{"compound": "BeCdSnPbAs4", "space_group": "I-4", "method": "PBEsol+D3", "remark": "doubtful: it includes the strain energy of another functional's geometry", "energy of mixing from BeCdSn2As4 and BeCdPb2As4 in the I-42m structure [meV/atom]": -0.195}